tetragonal Ba2 O6 Sc1 Ta1 in P4/mmm, tetragonal | MACE-MPA-0 (machine-learned potential) | second-order elastic constant C44: 91.97 GPa | Poisson's ratio (Hill): 0.237 | longitudinal sound velocity v_l (polycrystalline): 6.227 km/s | polycrystalline shear wave velocity: 3.654 km/s | Debye temperature from elastic constants: 495.5 K
Ga3AlP2Sb2 in R3m | DFT-LDA | second-order elastic constant C44: 35.07 GPa | Poisson's ratio (Hill): 0.263 | empirically predicted hardness H_V: 5.719 GPa | longitudinal sound velocity v_l (polycrystalline): 4.988 km/s | polycrystalline shear wave velocity: 2.830 km/s | Debye temperature from elastic constants: 325.8 K
tetragonal Be1 Hg1 S2 in I-42d, tetragonal | MACE-MPA-0 (machine-learned potential) | second-order elastic constant C44: 43.72 GPa | Poisson's ratio (Hill): 0.294 | longitudinal sound velocity v_l (polycrystalline): 4.230 km/s | polycrystalline shear wave velocity: 2.287 km/s | Debye temperature from elastic constants: 282.6 K
tetragonal Mo1 Si8 W3 in P4/mmm, tetragonal | PET-OMAD-S (machine-learned potential) | second-order elastic constant C44: 165.8 GPa | Poisson's ratio (Hill): 0.188 | longitudinal sound velocity v_l (polycrystalline): 6.917 km/s | polycrystalline shear wave velocity: 4.287 km/s | Debye temperature from elastic constants: 593.2 K
rhombohedral Al1 O4 Sc1 Zn1 in R3m, rhombohedral | PET-OMAD-S (machine-learned potential) | second-order elastic constant C44: 58.56 GPa | Poisson's ratio (Hill): 0.335 | longitudinal sound velocity v_l (polycrystalline): 7.788 km/s | polycrystalline shear wave velocity: 3.878 km/s | Debye temperature from elastic constants: 586.7 K
rhombohedral Al1 Ga1 O3 in R-3, rhombohedral | PET-OMAD-S (machine-learned potential) | second-order elastic constant C44: 101.5 GPa | Poisson's ratio (Hill): 0.276 | longitudinal sound velocity v_l (polycrystalline): 8.521 km/s | polycrystalline shear wave velocity: 4.739 km/s | Debye temperature from elastic constants: 751.7 K
trigonal La1 Pd2 Sb2 Zr1 in P-3m1, trigonal | GGA-PBEsol | second-order elastic constant C44: 39.80 GPa | ħω_p (directional average): 2.805 eV | free-carrier plasma energy in the ab plane: 2.823 eV | Drude plasma frequency for light polarized along c: 2.768 eV | product of resistivity and electron mean free path, averaged over directions: 22.70 10⁻¹⁶ Ω m² | product of resistivity and electron mean free path in the ab plane: 24.67 10⁻¹⁶ Ω m²
cubic Bi1 Ca1 Pd1 in F-43m, cubic | DFT-LDA | second-order elastic constant C44: 23.46 GPa | Poisson's ratio (Hill): 0.328 | longitudinal sound velocity v_l (polycrystalline): 3.674 km/s | polycrystalline shear wave velocity: 1.861 km/s | Debye temperature from elastic constants: 214.9 K